Computed values

When cubic CH4 [No. 217] (under an applied pressure of 1.5 GPa) is calculated with vdW-DF-C09 (remark: without LO-TO splitting), the ω_max(Γ) is 3048 1/cm.

When tetragonal BPSi2 [No. 122] is calculated with DFT-PBEsol (remark: without LO-TO splitting), the ω_max(Γ) is 763 1/cm.

When cubic Al3W [No. 221] (in the TiAl3 lattice) is calculated with hybrid DFT (HSE06) (remark: without LO-TO splitting), the ω_max(Γ) is 334 1/cm.

When hexagonal AlC2Hf4Si [No. 187] is calculated with MACE-MPA-0 (machine-learned potential) (remark: without LO-TO splitting), the ω_max(Γ) is 460 1/cm.

When trigonal AlGaIn2P4 [No. 156] (under an applied pressure of 8 GPa) is calculated with GFN1-xTB (tight binding) (remark: without LO-TO splitting), the ω_max(Γ) is 442 1/cm.

We ran DFT-PBEsol on cubic Ba2LiO6Ru [No. 225] (remark: without LO-TO splitting) and found that its ω_max(Γ) is 714 1/cm.

We ran DFT-PBEsol on monoclinic AsGaInSb [No. 11] (in the InGaPSb lattice) (remark: without LO-TO splitting) and found that its ω_max(Γ) is 217 1/cm.

When SrSiP [P4/nmm] is calculated with MACE-MPA-0 (machine-learned potential) (remark: without LO-TO splitting), the ω_max(Γ) is 489 1/cm.

We ran PET-OMat-S (machine-learned potential) on BaRhCoSb2 [I-4m2] (remark: without LO-TO splitting) and found that its ω_max(Γ) is 216 1/cm.

We ran DFT-PBEsol on rhombohedral ordered Mg0.25Hg0.75Te [No. 160] (remark: without LO-TO splitting) and found that its ω_max(Γ) is 250 1/cm.

We ran DFT (r2SCAN) on Nb2C [P-3m1] (+2.4% biaxial strain in the (10-10) plane, other dimensions held) (remark: without LO-TO splitting) and found that its ω_max(Γ) is 602 1/cm.

We ran DFT (r2SCAN) on rhombohedral Al3As3In2P2 [No. 160] (ε_biax = +1% in the (0001) plane) (remark: without LO-TO splitting) and found that its ω_max(Γ) is 447 1/cm.

When Ga5N2P2As [R3m] is calculated with DFT (r2SCAN) (remark: without LO-TO splitting), the ω_max(Γ) is 623 1/cm.

When tetragonal InNi2Sn [No. 123] is calculated with HSE12s (remark: without LO-TO splitting), the ω_max(Γ) is 195 1/cm.

We ran GFN1-xTB (tight binding) on tetragonal As5In6Sb [No. 115] (remark: without LO-TO splitting) and found that its ω_max(Γ) is 236 1/cm.

When In2Ga2Al3P7 [R3m] is calculated with PET-OMat-S (machine-learned potential) (remark: without LO-TO splitting), the ω_max(Γ) is 446 1/cm.

We ran DFT-PBEsol on AgMg2GaS4 [I-42m] (remark: without LO-TO splitting) and found that its ω_max(Γ) is 354 1/cm.

We ran HISS on MoPt2-type Pt2W (under an applied pressure of 4 GPa) (remark: without LO-TO splitting) and found that its ω_max(Γ) is 205 1/cm.

When monoclinic Bi3CuO6 [No. 10] is calculated with DFT-PBEsol (remark: without LO-TO splitting), the ω_max(Γ) is 586 1/cm.

We ran DFT-PBEsol on tetragonal Au2CaGe2 [No. 139] (remark: without LO-TO splitting) and found that its ω_max(Γ) is 247 1/cm.

We ran MACE-MPA-0 (machine-learned potential) on Pb3Sn2Se2Te3 [R3m] (remark: without LO-TO splitting) and found that its ω_max(Γ) is 152 1/cm.

When rhombohedral Cu2InSb [No. 166] is calculated with hybrid DFT (HSE06) (remark: doubtful: it relaxed to a cell whose proportions differ from the given one's by over 8%; without LO-TO splitting), the ω_max(Γ) is 148 1/cm.

We ran DFT (r2SCAN) on trigonal CdHg5Se3Te3 [No. 156] (remark: without LO-TO splitting) and found that its ω_max(Γ) is 168 1/cm.

We ran DFT (r2SCAN) on tetragonal Ca4O5Pb [No. 79] (in the Sr4PbO5 lattice) (remark: without LO-TO splitting) and found that its ω_max(Γ) is 352 1/cm.